Rb₂AuCl (No. 160) | GGA-PBEsol | bulk modulus B: 13 GPa
RuPt₄ (No. 166) | MACE-MPA-0 (machine-learned potential) | softest optical mode frequency at q = 0 (negative if unstable): 45.81 cm^-1